Computed values

Formula, Symmetry, Case, Method, Remark, Result
monoclinic NaPSe3, C2/m, -, PET-OMat-S (machine-learned potential), -, average volume per atom 27.7 Å^3/atom
RbCdAsBr3Cl3, P1, -, PET-OMAD-S (machine-learned potential), -, min. optical phonon freq. at Γ (imag. as negative) 28.12 cm^-1
tetragonal SrSeO4, I41/a, "-2.25% biaxial strain parallel to (001), zero out-of-plane strain", r2SCAN, without LO-TO splitting, ω_max(Γ) 897 cm^-1
cubic Pt3Rh, Pm-3m, -, MS0, -, average volume per atom 14.4 Å^3/atom